First-principles data

r2SCAN+U run on bonaccordite (Ni₂FeO₂(BO₃)) finished: net magnetic moment μ = 0.33 μ_B/atom
r2SCAN0 run on melilite-type distrontium zinc disilicate finished: net magnetic moment μ = 0.00 μ_B/atom